Calculated properties

* amorphous InGaZnO4 of low density (4.75 g/cm³), O atom (bonded to 1 In and 2 Ga; 3.62 Å from the defect) at an O vacancy (charge 0; the missing O was bonded to 3 In; nearest metals In at 1.7 Å, In at 1.9 Å, In at 2.0 Å, Zn at 3.1 Å and Zn at 3.4 Å): HSE06 on r²SCAN geometries (remark: such values missed their lab check; a learned potential made the glass) quadrupole coupling C_Q of ¹⁷O 5.73 MHz